Simulation summary

Compound & Space group & Case & Method & Remark & Result \\
\hline
Ag2GeSiS4 & Pmn21 & - & DFT (LDA) & - & direction-averaged hole mass m$_h$ (harmonic mean) 0.505 m_e \\
triclinic H$_3$CdSI$_3$ & P1 & two-dimensional crystal, N = 4 layers & rVV10 & - & direction-averaged hole mass m$_h$ (harmonic mean) 1.388 m_e \\
monoclinic ordered InSbSe$_{0.25}$S$_{0.75}$ & Cm & - & OFR2 & - & direction-averaged hole mass m$_h$ (harmonic mean) 1.028 m_e \\
monoclinic SnSe (tin(II) selenide) & P2$_1$/m & two-dimensional crystal, thickness 1 layer & rVV10 & doubtful: the cells may differ in a second way, such as a distortion that only some of them made, so their differences needn't come from the stated change & direction-averaged hole mass m$_h$ (harmonic mean) 0.100 m_e \\
orthorhombic Ga$_2$BN$_3$ & Amm2 & - & rev-vdW-DF2 & - & direction-averaged hole mass m$_h$ (harmonic mean) 2.836 m_e \\
orthorhombic MgP$_2$ & Pna2$_1$ & - & vdW-DF-cx & - & direction-averaged hole mass m$_h$ (harmonic mean) 0.784 m_e \\
monoclinic In$_2$CdZnAgNaS$_6$ & Pm & - & vdW-DF-C09 & - & direction-averaged hole mass m$_h$ (harmonic mean) 0.468 m_e \\
cubic NiUSr$_2$O$_6$ & Fm$\bar{3}$m & - & HISS & doubtful & direction-averaged hole mass m$_h$ (harmonic mean) 1.115 m_e; Voigt–Reuss–Hill shear modulus 57.84 GPa; Young's modulus (Voigt–Reuss–Hill average) 152.7 GPa; elastic tensor component C$_{11}$ 220.0 GPa; elastic tensor component C$_{12}$ 101.5 GPa; elastic tensor component C$_{44}$ 56.93 GPa \\
trigonal SiBiTe$_3$ & P$\bar{3}$1m & two-dimensional crystal, thickness 1 layer & r2SCAN+D3(BJ) & - & direction-averaged hole mass m$_h$ (harmonic mean) 0.816 m_e \\
monoclinic ordered Si$_{0.5}$Ge$_{0.5}$S$_2$ & P2$_1$ & - & rMGGAC & - & direction-averaged hole mass m$_h$ (harmonic mean) 1.712 m_e \\
trigonal ordered NaNbSe$_{1.5}$S$_{0.5}$ & P3m1 & - & WC & - & direction-averaged hole mass m$_h$ (harmonic mean) 0.711 m_e \\
monoclinic Sr$_6$Se$_2$TeS$_3$ & Cm & - & hybrid DFT (HSE06) & - & direction-averaged hole mass m$_h$ (harmonic mean) 0.525 m_e; energy of mixing ΔE$_{mix}$ (reference states: Sr$_3$SeTe$_2$ and Sr$_3$SeS$_2$, both in space group P$\bar{3}$m1) 22.52 meV/atom \\